Simulation summary

InS3Si (space group C2/m, monoclinic) by r2SCAN+rVV10 → exfoliation energy (E_exf) 16.6 meV/Å², exfoliation energy 35 meV per atom, monolayer ionization potential 6.35 eV, electron affinity of the monolayer 4.32 eV